Computed values

[r²SCAN+D4] C3H5N3O8 (Cmc21), at 8 GPa (remark: doubtful): mean electron mass = 6.51 electron masses
[PET-OMat-S (machine-learned potential)] tetragonal PdAuPt4Co2 (P4mm): elastic constant C44 = 62.39 GPa, Poisson's ratio (Hill average) = 0.351, longitudinal speed of sound in a polycrystal = 4.010 km/s, transverse speed of sound in a polycrystal = 1.923 km/s, elastic Debye temperature = 262.4 K
[PBEsol+DMFT] orthorhombic CuFeSi (Cmcm): largest lasting moment of a d shell in the paramagnet = 0.821 μB, largest instantaneous moment of a d shell = 1.875 μB, mass enhancement of the quasiparticles = 2.139
[HSE06+D3] orthorhombic CH4P2Te (P21212), under 0.5 GPa: theoretical band gap = 0.98 eV